According to DFT-HSE06, the neutral Cl vacancy (V_Cl) in Ca2NiTe4O10Cl2 (P-1, #2) (38-atom simulation cell, with respect to the elemental phases) has a defect formation energy of 3.05 eV.
At the DFT-PBEsol level, Sn4TeSe3 (Pm-3m, #221) shows an atomic volume of 27.4 A^3/atom.
At the DFT-r2SCAN level, the (010) surface of Al3BNP3 (Cm, #8) (thickness t = 3.5 Å) shows an E_surf of 0.45 J/m².
According to HISS, D019 Ni3Sn has a near-Fermi-level density of states (DOS, window half-width ≈ 0.4 eV) of 0.337 states/eV per atom.
At the DFT-HSE06 level, a (010) film of ReFeP (about 8 Å thick) shows a near-Fermi-level density of states (DOS, window half-width ≈ 0.2 eV) of 0.289 states/eV per atom, a spin polarization around the Fermi energy of 6.34 % and a max. atomic spin moment m_s of 2.621 μ_B.
At the DFT-HSE06 level, the (100) surface of Sr-Co-Ga compound SrCo2Ga5 (Immm, #71) (thickness t = 7.9 Å) shows a calculated electronic band gap of 0.00 eV.
At the TM level, NaLiPo2Se2S2 (F222, #22) (remark: doubtful: it includes the strain energy of another functional's geometry) shows a ΔH_mix relative to NaPoSeS (I-4m2) and LiPoSeS (I-4m2) of 3.461 meV/atom.
In the lab, As2SSe2 (amorphous) shows an optical gap of 1.62 eV (298 K, photon energy where absorption coefficient is about 8 cm-1, optical transmission). According to rMS-RPBEl, As2SSe2 (C2/m) has a calculated electronic band gap of 0.59 eV.
At the SevenNet-l3i5 (machine-learned potential) level, Br incorporated on the F sublattice (Br_F) (3-fold site) in rubidium lutetium fluoride Rb3LuF6 (C2/m, #12) (site fraction 1/18) shows a ΔE_sub of 2.55 eV.
At the DFT-r2SCAN level, the (010) surface of Mg-Cu-In compound Mg4CuIn (C2/c, #15) (thickness t = 12.4 Å) shows an E_vac − E_F of 3.80 eV.
At the BEEF-vdW level, the Ni-Co-Al compound NiCo3Al4 (Cmmm, #65) shows a near-Fermi-level density of states (DOS, window half-width ≈ 0.4 eV) of 0.560 states/eV per atom.
At the DFT-HSE06 level, the (0001) surface of Ta3W4Mo2 (P-3m1) (16.5 Å film) shows an E_vac − E_F of 3.68 eV.
At the PET-OMat-S (machine-learned potential) level, the (001) surface of Eu-Ir-Sn compound EuIrSn2 (Cmcm, #63) (thickness t = 7.5 Å) shows an E_surf of 0.87 J/m².
According to DFT-PBEsol, the (110) surface of PbSe2 (Pa-3) (10.1 Å film) has an E_surf of 0.29 J/m².
At the DFT-HSE06 level, neutral N at an interstitial site (N_i) in ZrAsS (C2/m, #12) (30-atom simulation cell, with respect to the elemental phases) (remark: doubtful: it includes the strain energy of another functional's geometry) shows a defect formation energy of 0.94 eV.
According to PET-OMat-S (machine-learned potential), the (0001) surface of Ru-Rh compound RuRh3 (P63/mmc, #194) (thickness t = 4.3 Å) has an E_surf of 2.09 J/m².
According to DFT-PBEsol, the zirconium iridium telluride Zr6IrTe2 (P31m, #157) has a near-Fermi-level density of states (DOS, window half-width ≈ 0.4 eV) of 0.709 states/eV per atom.
According to EAM (force field), the Co-Pd-Ni compound Co2PdNi2 (I4/mmm, #139) has a C44 of 101.5 GPa, a Poisson's ratio (Voigt–Reuss–Hill average) of 0.335, a v_L (polycrystal) of 5.201 km s⁻¹, a speed of sound (shear waves, polycrystal) of 2.593 km s⁻¹ and a Debye temperature from elastic wave velocities of 379.6 K.
Measurements on YCuO2 (phase not stated) find an optical gap of 3.5 eV. At the DD-r²SCANH level, 2H-YCuO2 (P63/mmc, #194) shows a calculated widest band gap in the vicinity of the Fermi level of 4.524 eV and a calculated highest occupied to lowest unoccupied eigenvalue gap of 4.524 eV.
According to PET-OMat-S (machine-learned potential), a neutral Sb vacancy (site 1 of 2) in Ga7PAs4Sb2 (C2) (28-atom cell, from the pure elements) has a defect formation energy of 2.11 eV.
According to DFT-HSE06, a neutral N interstitial in Zr7C3N4 (C2/m) (42-atom cell) has a near-Fermi-level density of states (DOS, window half-width ≈ 0.4 eV) of 0.215 states/eV per atom.
According to HSEsol, the (10-10) surface of Ti-Ta-Zn compound Ti2TaZn6 (P6/mmm, #191) (thickness t = 6.3 Å) has a calculated electronic band gap of 0.00 eV.
According to DFT-HSE06, Co incorporated on the As sublattice (Co_As) in Sc4Sb2AsTe (P2/m, #10) (site fraction 1/4) has a ΔE_sub of 4.76 eV.
At the r²SCAN+SOC level, the yttrium platinum selenide Y7Pt2Se2 (Imm2, #44) shows a near-Fermi-level density of states (DOS, window half-width ≈ 0.4 eV) of 0.734 states/eV per atom.